Compound	Symmetry	Theory	Magnitude of the Hf quadrupole coupling constant [MHz]	Hf NQR frequency ν_NQR (highest line) [MHz]	EFG Vzz (P) [×10²¹ V/m²]	Quadrupole asymmetry parameter for phosphorus
CaHfP₂O₈	#12	DFT-r2SCAN	1700	358	-3.38	0.02